Simulation summary

| formula | space group | theory | AFQMC atomic volume [Å^3/atom] | ΔV/V (AFQMC − DFT) [%] | AFQMC bulk modulus [GPa] |
|---|---|---|---|---|---|
| Ce1 Lu2 Mg1 N4 | #65 | AFQMC on the volume (with the RPA's size correction) | 13.72 | 1.6 | 159 |